[DFT-r2SCAN] Ti2CuGa5 [P4/mmm]: bulk modulus = 121 GPa
[DFT-r2SCAN] Ca4Al2Sb2Se3 [P-3m1]: bulk modulus = 51 GPa
[DFT-r2SCAN] Mn2ZrO6 [Pbcn]: bulk modulus = 230 GPa
[r2SCAN+rVV10] Cs12Ag5BiCuV5Te24 [P1]: bulk modulus = 15 GPa
[DFT-r2SCAN] Mg8TiHg7 [I4/mmm]: bulk modulus = 57 GPa
[DFT-r2SCAN] Li13InNb14O28 [P3]: bulk modulus = 159 GPa
[DFT-r2SCAN] Ni4GeSi7 [P-43m]: bulk modulus = 156 GPa
[r2SCAN+rVV10] Zn2InAl3Se8 [C2]: bulk modulus = 45 GPa